Crystal  Symmetry  Case  Functional  Remark  Result
Ta(110) slab, initially bare, with O surface coverage of 26.1 atoms per square nanometre  -  0.92 nm² supercell  rev-vdW-DF2//r²SCAN+rVV10  a rebuilt layer, which a real surface needn't reach; r2SCAN+rVV10 missed its lab check on level shifts  work function 5.23 eV; change in work function from the unmodified surface 0.30 eV
Ag(100) slab, initially bare, with O surface coverage of 3.0 atoms per square nanometre  -  1.33 nm² supercell  r²SCAN+rVV10  this method missed its lab check on level shifts  work function 4.94 eV; change in work function from the unmodified surface 0.67 eV
tetragonal AlTi  P4/mmm  free-standing [100] nanowire (d = 0.56 nm), indices of the four-atom cell, 6 atoms per repeat, Al$_3$Ti$_3$  RPBE on rescaled r²SCAN geometries  this method missed its lab check on elements' work functions  work function 3.54 eV
Au(111) slab, initially bare, with F surface coverage of 27.5 atoms per square nanometre  -  0.87 nm² supercell  RPBE//r²SCAN+rVV10  a rebuilt layer, which a real surface needn't reach; r2SCAN+rVV10 missed its lab check on level shifts  work function 7.26 eV; change in work function from the unmodified surface 2.26 eV